Calculated properties

formula  case  theory  remark  electron affinity (from the bulk band edge, mean of both faces) [eV]
a free-standing (-111) film of 5 cation layers cut from monoclinic (P21/c) HfO2  2×1 cell, bare  one-shot HSE06 on r²SCAN+rVV10 orbitals and geometries  not checked against measurements; the k-mesh can miss a band edge  2.27